Simulation summary

CoTiN2 (P3m1)
functional: PET-OMat-S (machine-learned potential)
bulk elastic modulus: 222 GPa

tetragonal HfPdAg (I4mm, No. 107)
functional: MACE-MPA-0 (machine-learned potential)
bulk elastic modulus: 149 GPa